Calculated properties

PBEsol on rescaled r2SCAN geometries predicts that the boron interstitial in titanium aluminum nitride (Ti2AlN) (P6_3/mmc) (in 1 bar B2H6 + 1 bar H2, provided no compound precipitates) (remark: not checked against measurements) has a log10 of the solubility in B atoms per host atom (100 °C) of -6.6.
DFT-r2SCAN gives interstitial B in PtAl2 (Fm-3m) (B takes a site of Pt and pushes that atom out, under 1 bar each of B2H6 and H2, if no compound forms) (remark: not checked against measurements; the lowest interstitial has a host atom off its site, which may take a high barrier to reach; in the undisturbed crystal it would dissolve less, bind to vacancies much more strongly and perhaps move faster) a log10 of the solubility in B atoms per host atom (100 °C) of -12.6 and a log10 of the solubility in B atoms per host atom (400 °C) of -4.3.
RPBE on rescaled r2SCAN geometries predicts that interstitial B in Ta2AlC (P63/mmc) (B takes a site of C and pushes that atom out, under 1 bar each of B2H6 and H2, if no compound forms) (remark: not checked against measurements; the lowest interstitial has a host atom off its site, which may take a high barrier to reach; in the undisturbed crystal it would dissolve less, bind to vacancies more strongly and perhaps move faster) has a log10 of the solubility in B atoms per host atom (100 °C) of -7.3.
r2SCAN+rVV10 on rescaled r2SCAN geometries predicts that B at a vacancy trap site in Ta (P4_2/mnm) (the lowest of the inequivalent Ta sites, equilibrium vacancy concentration, 1 bar each of B2H6 and H2, compound formation suppressed) (remark: not checked against measurements; beyond the dilute limit, so only a formal value) has a log10 of the solubility in B atoms per host atom (400 °C) of 0.0 and a log10 of the solubility in B atoms per host atom (800 °C) of 2.4.